DFT results

formula  symmetry  functional  avg. distance from Ga to its 8 NNs [angstrom]
Ca2Zn4AlGa3  C222  PBEsol  2.722
Ga2 Hf3 In1 Ru6  Immm  r2SCAN  2.706
Ga1 Hf3 In2 Ru6  Immm  r2SCAN  2.707
Al1 Co9 Ga2  Immm  PBEsol  2.425